Simulation summary

defect stannite cadmium indium telluride; HSE; calculated smallest direct gap 1.331 eV; vs measured: CdIn2Te4 (I-4): smallest direct gap = 1.25 eV (293 K, unpolarized, optical absorption)